We ran r²SCAN on HSE06 geometries on Hf_Al-Cl_O in alpha-Al₂O₃ (charge +1, spin 1/2, about C1 symmetry, nucleus: Al with 5 O at 1.77 to 2.04 Å and 1 Cl at 2.13 Å, 4.06 Å from the atom with the most spin) (remark: the isotropic part lacks core polarization) and found that its isotropic ²⁷Al hyperfine coupling a is 55.8 MHz and its axial ²⁷Al hyperfine coupling b (A∥ = a + 2b) is 2.63 MHz.
We ran harmonic transition-state theory on rev-vdW-DF2 on the reaction Cu(iPr-amd)* + H* → Cu* + HiPr-amd* on Al/Cu-terminated η2-CuAl(001) (axes b < c < a) (HiPr-amd: N,N'-diisopropylacetamidine, iPr-amd: N,N'-diisopropylacetamidinate) (remark: this method missed its lab check on barriers) and found that its log10 of the forward rate constant in s⁻¹ (200 °C, per site at unit coverages) is -1.3, its log10 of the forward rate constant in s⁻¹ (300 °C, per site at unit coverages) is 1.2, its log10 of the forward rate constant in s⁻¹ (400 °C, per site at unit coverages) is 2.9 and its log10 of the backward rate constant in s⁻¹ (300 °C, per site at unit coverages) is 5.0.
When a Zn monomer on Mo(211) is calculated with r²SCAN+rVV10 (remark: this method missed its lab check on barriers; the slab's magnetism may be an artefact), the hopping diffusion barrier in the second easiest direction is 1.123 eV and the barrier for exchange with a surface atom is 1.687 eV.
When the reaction Ga(CH3)2* → GaCH3* + CH3* (decomposition of an adsorbed fragment; the group's CH3 moves to a surface Si atom that is three or more bonds from its site, and its Ga atom bonds to a surface Ge atom that is two bonds from its site) at the two atoms of one dimer (Si-Ga(CH3)2 and Si-CH3) on otherwise clean Si₀.₅Ge₀.₅(001)-2×1 with its in-plane lattice constant fixed to that of Si (strain −2.0%) (in-plane supercell area 2.36 nm²) is calculated with r²SCAN+rVV10 (remark: one random arrangement of the alloy; the reference surface isn't in its lowest form; the reference surface relaxed to a lower form), the zero-point correction to the activation barrier is -0.01 eV.
We ran r²SCAN with a full core hole on an O atom (neighbours In at 2.10 Å (which has 6 O), In at 2.15 Å (5 O), In at 2.15 Å (6 O), In at 2.34 Å (6 O)) in amorphous In-Zn oxide (In:Zn = 5:1) (defect-free, quenched sample 4, 1 eV broadening, energy scale calibrated to ZnO's measured peak) (remark: not checked against measurements; a learned potential made the glass) and found that its peak cross-section of the O K-edge absorption (1st of 3 peaks) is 1.19 Mb, its peak cross-section of the O K-edge absorption (2nd of 3 peaks) is 0.74 Mb and its peak cross-section of the O K-edge absorption (3rd of 3 peaks) is 0.71 Mb.
When an ordered monolayer of the phosphonic acid C11H26NO3P (R-PO(OH)2 → RPO3H* + ½ H2, R = 11-aminoundecyl) on bare W(110) (4.72 molecules per nm², 1 per cell) is calculated with rev-vdW-DF2 (remark: this kind of calculation missed its lab check), the monolayer thickness (from the uncoated surface's top atom to the molecules', not counting H) is 15.8 Å.
When C on Si's site next to Hf on Si's site in beta-Si3N4 in P63/m (charge -1, spin 1/2, about Cs symmetry, nucleus: Si with 4 N at 1.73 to 1.78 Å, 2.89 Å from the atom with the most spin, mean of 2 alike) is calculated with HSE, the net spin on the atom (in its Voronoi cell) is 0.023 electrons, the net s spin on the atom (in its PAW sphere) is 0.005 electrons, the net p spin on the atom (in its PAW sphere) is 0.008 electrons and the net d spin on the atom (in its PAW sphere) is 0.004 electrons.
We ran r²SCAN+rVV10 on a top Ba atom (originally bonded to 7 F) carrying 1 NH3 on BaF₂ (111) surface (1.48 nm² slab cell) and found that its Bader charge of the Ba atom is 1.71 e, its total Bader charge of the ligands is 0.02 e, its outward displacement of the Ba atom is 0.06 Å, its length of the Ba atom's shortest bond to the surface is 2.65 Å and its number of the Ba atom's remaining bonds to the surface is 7.
We ran r²SCAN on the O_N substitutional defect at the (101̄2) twin boundary in WC-type TaN (N substitutional site, 0.2 Å off the boundary plane, 1 solute/0.69 nm²) (remark: not checked against measurements) and found that its segregation energy from a substitutional site in bulk TaN (negative if bound) is -1.20 eV.
When Sr_Zr-Nb_Zr in monoclinic ZrO₂ (charge -2, spin 1/2, about C1 symmetry, nucleus: Sr with 7 O at 2.29 to 2.48 Å, part of the defect, 3.34 Å from the atom with the most spin) is calculated with r²SCAN on HSE06 geometries, the quadrupole coupling eQVzz/h of ⁸⁷Sr is 42.5 MHz and the net spin on the atom (in its Voronoi cell) is 0.000 electrons.
We ran r²SCAN on an O atom (bonded to 1 Ga and 3 Zn; 3.23 Å from the defect) at an O vacancy holding two H (charge +2; as one H on metal and a hydroxyl; the missing O was bonded to 4 Zn; nearest metals Zn at 1.9 Å, Zn at 2.0 Å, Zn at 2.4 Å, Zn at 2.7 Å and Zn at 3.5 Å) in gallium zinc oxide (amorphous, 1 Ga per 5 Zn) (remark: such values missed their lab check; a learned potential made the glass) and found that its quadrupole coupling C_Q of ¹⁷O is 1.58 MHz and its field-gradient asymmetry η is 0.70.
When Mg on Ge's site in α-quartz GeO2 in P3121 (charge +2, spin 2, about C1 symmetry, nucleus: O with 2 Ge at 1.75 to 1.76 Å, 5.56 Å from the atom with the most spin) is calculated with HSE (remark: a lower, rearranged state exists; the ground state is unsure), the isotropic ¹⁷O hyperfine coupling a is -3.95 MHz, the axial ¹⁷O hyperfine coupling b (A∥ = a + 2b) is -1.28 MHz, the quadrupole coupling eQVzz/h of ¹⁷O is -7.17 MHz, the field-gradient asymmetry η is 0.72, the net spin on the atom (in its Voronoi cell) is 0.027 electrons and the net s spin on the atom (in its PAW sphere) is 0.002 electrons.
When H₂O₂ cleavage of the Sc-N bond in ScCl₂(H₂O)-NHSc(OH)₂(H₂O), a cluster model of ScN, in aqueous solution, with the O-O bond of H₂O₂ left intact (3 extra explicit H2O, [etchant] = 1 M, incoming ligand coordinates to the metal first) is calculated with ωB97M-V/C-PCM//B3LYP-D4 (remark: this method missed its lab check; rough, as its top isn't a saddle; the metal has fewer neighbors than in many solids, so may react far more easily than its film; the metal may hold too few waters; ωB97M-V's barriers on metals are below measured ones; forms with a further bridge, which can be much lower, were left out), the Gibbs energy barrier at 25 °C (largest rise from the reactants or any minimum reached first) is 63.0 kJ/mol and the log10 of the Eyring rate per bond in s⁻¹ (25 °C, 1 mol/L of etchant) is 1.8.
We ran GGA-PBEsol on polar orthorhombic (Pca21) HfO2 with Ca on 6.25% of the cation sites and Nb on 12.5% of the cation sites (stress-free, one quasi-random Hf26Nb4Ca2O64 cell, uniform polarization reversal with oxygen crossing the cation planes, through Pbcm) (remark: the same calculation in r2SCAN+rVV10 missed its lab check; real films switch at far lower fields) and found that its intrinsic coercive field from the path's steepest slope (forward) is 17.3 MV/cm and its intrinsic coercive field from the path's steepest slope (backward) is 20.7 MV/cm.
When the Br_O defect in ordered Hf₀.₅Zr₀.₅O₂ in P2₁ (ordered alloy structure, 2a position with a local environment of 2 Zr, 1 Hf and 1 O, site–neighbour distances averaging 2.21 Å) is calculated with r²SCAN with HSE06 band edges (remark: a further charge may be stable; this method missed its lab check), the highest stable charge is 1 e and the lowest stable charge is 0.00 e.
When an O vacancy with added Se near the interface of amorphous SiO2 on amorphous InGaZnO4 (1.3 Å into the amorphous InGaZnO4 from interface 1) is calculated with HISS (remark: one site in one model; includes a wider rearrangement of the stack; not checked against measurements), the binding energy (positive if bound) relative to a free Se atom (charge +1 before and after) is 2.52 eV, the binding energy (positive if bound) relative to a free Se atom (charge 0 before and after) is 2.92 eV and the binding energy (positive if bound) relative to a free Se atom (Fermi level at the CBM of amorphous InGaZnO4) is 2.92 eV.
When near-interface In_Hf in an a-HfO₂/a-InGaZn₄O₇ stack (0.7 Å from interface 1 in a-HfO₂, coordinated by 5 O) is calculated with HSE (remark: one site in one model; a metastable level; involves a charge at which the stack's own anions bond to each other; this method missed its lab check), the transition level above valence band of amorphous InGaZn4O7 (+1/0) is 1.64 eV, the transition level below conduction band of amorphous InGaZn4O7 (+1/0) is 0.84 eV, the transition level above valence band of amorphous HfO2 (+1/0) is 1.36 eV and the transition level below conduction band of amorphous HfO2 (+1/0) is 4.19 eV.
When the aqueous conversion of [Cd(C2O4)2(H2O)2]²⁻ (distorted octahedral, singlet, ligand bound by 4 carboxyl O) to [Cd(C2O4)2(H2O)3]²⁻ (octahedral, singlet, ligand bound by 3 carboxyl O) (balanced by liquid water; ligand, in any protonation state: oxalate) is calculated with ωB97M-V/SMD//B3LYP-D4 with no outer waters (remark: not checked against measurements), the standard Gibbs energy change at 25 °C is 27.1 kJ/mol.
We ran r²SCAN ΔSCF on r²SCAN+rVV10 geometries on a Cl atom (in Cl3Ti; bonded to Ti, and to Al of the surface; one of 2 alike) of the adsorbed product of the step TiCl4 → TiCl3* + Cl* on adsorbate-free Al(111) (surface coverage 0.91 nm⁻²) (remark: not checked against measurements; the product may have lower forms) and found that its core-level Cl 2p3/2 binding-energy shift (relative to Cl bonded to Ti in gaseous TiCl4, after adding the adsorbate-free surface's work function) is -3.01 eV, its initial-state part of the Cl 2p3/2 shift (relative to Cl bonded to Ti in gaseous TiCl4, after adding the adsorbate-free surface's work function) is -0.64 eV and its final-state (screening) part of the Cl 2p3/2 shift (relative to Cl bonded to Ti in gaseous TiCl4, after adding the adsorbate-free surface's work function) is -2.37 eV.
When the reaction H2* → 2 H* on Si-terminated PtSi(011) (axes b < a < c) precovered with 15.8 Si per nm² (slab cell with a surface area of 1.58 nm²) is calculated with optB88-vdW//rev-vdW-DF2 (remark: not checked against measurements; the surface itself rearranges; the layer rearranges into a lower form than its reference; an adsorbed state may be short-lived; the search may have missed a lower arrangement of the layer), the reaction energy (each species adsorbed separately) is -1.46 eV.
When BP (F-43m) with S replacing 1.56% of the P atoms (6.7×10²⁰ cm⁻³) (periodic dopants in the neutral charge state, lattice vectors of the r2SCAN-relaxed undoped host, spin-orbit effects omitted) is calculated with LAK on r²SCAN geometries (remark: not checked against measurements), the shift of the valence band edge on doping (aligned at the host's cores) is -0.038 eV, the spectral weight kept by the valence band edge is 99 %, the share of the valence band edge on S is 0.4 %, the shift of the conduction band edge on doping (aligned at the host's cores) is -0.062 eV, the spectral weight kept by the conduction band edge is 97 % and the share of the conduction band edge on S is 3.0 %.
When a surface Hf atom (bonded to 6 O, and to Cl of the adsorbate; 1.4 Å below the adsorbate-free surface's top heavy atom) beside intact adsorbed NbCl5 on amorphous HfO₂ surface at a coverage of 6.7 OH per nm² (surface coverage 0.84 nm⁻²) is calculated with HSE06 ΔSCF on r²SCAN+rVV10 geometries (remark: its lab check passed, but had no case like this; one small patch, and a learned potential made the glass; a bond of the surface opens; less sure for a transition metal in a compound), the core-level Hf 4f7/2 binding-energy shift (relative to the substrate's own line) is 0.82 eV.
When an O atom (bonded to 2 In and 1 Zn; 3.79 Å from the defect) at interstitial H (charge +1; as a hydroxyl; nearest metals Ga at 2.5 Å, In at 2.6 Å, In at 2.6 Å, In at 2.9 Å and In at 3.1 Å) in amorphous In-Ga-Zn oxide (In:Ga:Zn = 5:1:3) is calculated with r²SCAN (remark: not checked against measurements; a learned potential made the glass; without the cell's charged background, about 0.2 eV higher per unit of positive charge; with the core hole its sign may differ), the initial-state O 1s binding-energy shift (relative to its element's mean in the defect-free film) is -0.59 eV and the initial-state O 1s binding-energy shift (relative to the same atom without the defect) is 0.09 eV.
When a Cl atom (bonded to As of the surface) of reacted ClF3 (split into Cl (on As), F (on As) and 2 × F (on Ga)) on clean (110) surface of GaAs (surface coverage 0.74 nm⁻²) is calculated with r²SCAN on r²SCAN+rVV10 geometries (remark: other products may be lower), the Bader charge of Cl (ground state) is -0.48 e, the Bader charge of Cl (with the core hole, counting its charge) is 0.11 e and the adsorbate's gain of Bader electrons with the core hole (which overstates the charge transfer) is 0.37.